DFT results

OFR2 run on InPd3Y2 (#123) finished: E_f = -0.76 eV per atom